First-principles data

crystal & case & functional & remark & result \\
\hline
amorphous InGaZnO4 of low density (4.75 g/cm³) & Zn atom (bonded to 4 O at 1.89 to 2.05 Å), defect-free, quenched sample 1 & LAK on r²SCAN geometries & such values missed their lab check; a learned potential made the glass & ⁶⁷Zn NMR quadrupolar coupling parameter C_Q 24.5 MHz \\
amorphous SiO$_2$ with 4.1×10¹⁴ OH/cm² & reaction O-H* + acetone → O-(acetone·H)*, surface cell area 1.45 nm² & r²SCAN+rVV10 & one patch of a glass that a learned potential made; the slab has a lower form & atoms-in-molecules (AIM) charge of the reacting C atom at the transition state 0.91 e \\
O$_2$* → 2 O* on O-precovered Ru(10$\bar{1}$5) (8.9 O/nm²) & supercell area of 1.35 nm² & rev-vdW-DF2 & the layer rearranges into a higher form than its reference, and a lower one may exist; the search may have missed a lower arrangement of the layer & breaking O–O bond length in the transition state 1.71 angstrom; ν‡ (magnitude of the imaginary frequency, fixed slab) 503 1/cm; net charge on the adsorbate at the saddle point (Bader partitioning) -0.82 e; zero-point energy correction to the forward activation energy -0.04 eV \\
a free-standing (101) film of 8 cation layers cut from polar orthorhombic (Pca21) HfO2 & polar axis c, with 1 × (Cl⁻ added on the positive face and H⁺ added on the negative face) per 36 Å² cell & r²SCAN+rVV10 & not checked against measurements & surface stress σ$_s$ parallel to the 5.01 Å side of the cell (+ tensile, − compressive) 0.29 N/m; surface stress perpendicular to the 5.01 Å cell edge (tensile positive) 3.51 N/m; absolute off-diagonal component of the surface stress tensor, with one axis along the 5.01 Å cell edge 1.11 N/m \\
surface reaction CH$_2$_ads → CH_ads + H_ads on single-crystal Mo(321) & - & RPBE//rev-vdW-DF2 & not checked against measurements & energy change of the surface reaction, each species adsorbed on its own -0.59 eV \\